Simulation summary

1. rhombohedral PdAuSn (R3m, No. 160): PET-OMat-S (machine-learned potential) formation energy from the elements -0.23 eV/atom
2. trigonal TiMoSi$_{2}$C$_{4}$ (P3m1, No. 156): RPA@r2SCAN formation energy from the elements 0.13 eV/atom
3. Ta7Rh6 (R-3m): vdW-DF (remark: doubtful: it includes the strain energy of another functional's geometry) formation energy from the elements -0.37 eV/atom
4. orthorhombic CeFeGa$_{2}$ (Cmcm, No. 63): HSE06 (remark: doubtful: it relaxed to a cell whose proportions differ from the given one's by over 8%) formation energy from the elements -0.06 eV/atom
5. PtSeS (Pm), Pm order with 50% unlike pairs: r2SCAN+D3(BJ) formation energy from the elements -0.46 eV/atom
6. Sn3SeTe5 (P3m1): HSE06+D3(BJ) (remark: doubtful: it includes the strain energy of another functional's geometry) formation energy from the elements -0.14 eV/atom
7. orthorhombic Na$_{4}$Cr$_{2}$O$_{5}$ (Fddd, No. 70): PBE+U formation energy from the elements -1.93 eV/atom
8. TiMnRh2 (P4/mmm): r2SCAN (remark: not the ground state; doubtful: it relaxed to a cell whose proportions differ from the given one's by over 8%) formation energy from the elements -0.74 eV/atom